When orthorhombic ScHf6Pt7Ge7 (space group Imm2, #44) is calculated with r²SCAN, the cell volume per atom is 19.3 Å^3/atom.
When triclinic ZnV7O17 (space group P-1, #2) is calculated with r²SCAN+U, the E_f is -2.31 eV per atom.
When monoclinic FrScTe2 (space group C2/c, #15) is calculated with r²SCAN, the cell volume per atom is 45.9 Å^3/atom.
We ran r²SCAN+rVV10 on rhombohedral RaBaPt (space group R3m, #160) and found that its cell volume per atom is 45.7 Å^3/atom.
When orthorhombic YPt4Cu6Au2 (space group Immm, #71) is calculated with r²SCAN, the net magnetic moment μ is 0.00 Bohr magnetons per atom.
When tetragonal cobalt mononitride (space group P42/mmc, #131) is calculated with r²SCAN, the net magnetic moment μ is 1.00 Bohr magnetons per atom.
We ran r²SCAN on rhombohedral KNaBa7Al12O24Te (space group R3m, #160) and found that its cell volume per atom is 19.1 Å^3/atom.
When hexagonal CaCuAl (space group P-6m2, #187) is calculated with r²SCAN, the modulus of rigidity (G) is 19 GPa and the elastic modulus is 51 GPa.
When tetragonal Al2TeO6 (space group P42/mnm, #136) is calculated with HSE06, the calculated minimum vertical gap between the valence and conduction bands is 4.36 eV and the calculated Eg (with SOC) is 4.36 eV.
We ran HSEsol on cubic ordered Cd0.75Zn0.25Te (space group P-43m, #215) and found that its cell volume per atom is 32.4 Å^3/atom.
We ran r²SCAN+rVV10 on monoclinic GdSc22TiTe12S24 (space group Pm, #6) (remark: the magnetic order is undecided) and found that its net magnetic moment μ is 0.13 Bohr magnetons per atom.
We ran r²SCAN on cubic MnFeCo2 (space group Fm-3m, #225) and found that its √⟨v_F²⟩ is 3.24 10⁵ m/s, its a-axis plasma frequency is 3.20 eV, its plasma frequency along the b axis is 3.20 eV and its c-axis plasma frequency is 3.20 eV.